DFT results

formula & space group & system & theory & remark & electron effective mass [m₀] & measured \\
\hline
hexagonal ZnSe & - & - & LDA & - & 0.09 & ZnSe (cubic, F-43m): electron mass = 0.16 m_e \\
YGaAl2N4 & Pm & - & BLYP & - & 0.26 & - \\
TiWO5 & Cc & +1.6% biaxial strain in the (100) plane & PBE+U & doubtful & 1.27 & - \\
MgCd$_2$Zn$_3$O$_6$ & Cm & biaxial ε$_∥$ = +3.6%, (100) plane & PBEsol & - & 0.11 & - \\
LaSnAlTiO$_6$ & F$\bar{4}$3m & - & PBEsol & - & 1.35 & - \\
AlB$_4$N$_5$ & R3m & biaxial ε$_∥$ = +1%, (10$\bar{1}$0) plane & PBEsol & - & 0.50 & - \\
ordered Ba$_{0.5}$Sr$_{0.5}$ZrO$_3$ & Amm2 & biaxial ε$_∥$ = +1.5%, (001) plane & PBEsol & - & 0.52 & - \\
ZnSn$_3$O$_4$ & I4mm & -2% uniaxial strain parallel to [001] & r2SCAN+D3(BJ) & - & 0.32 & - \\
PbZrO3 & Amm2 & -3% biaxial strain in the (001) plane & LDA & - & 0.36 & - \\
ordered Rb$_{0.75}$Cs$_{0.25}$Cl$_{0.75}$I$_{0.25}$ & Pm$\bar{3}$m & +2% uniaxial strain parallel to [110] & PBE & - & 0.41 & - \\
BeCd$_2$HgTe$_4$ & Pmm2 & - & GLLB-SC & - & 0.10 & - \\
ordered BiGa$_{0.5}$In$_{0.5}$S$_3$ & P$\bar{6}$m2 & [0001] axis strained by +3%, remaining dimensions unchanged & PBEsol & - & 0.42 & - \\
ordered Hf$_{0.25}$Ti$_{0.25}$Zr$_{0.5}$O$_2$ & P$\bar{4}$2m & +1.5% uniaxial strain parallel to [001] & PBEsol & doubtful & 2.24 & - \\
InSc$_2$BN$_4$ & P3m1 & - & mBJ & - & 0.36 & - \\
ordered AlAs$_{0.25}$Sb$_{0.75}$ & R3m & biaxial ε$_∥$ = +3%, (0001) plane & r²SCAN & - & 0.12 & - \\
K$_3$Cu$_3$As$_2$ & R$\bar{3}$m & - & PBE & - & 0.42 & - \\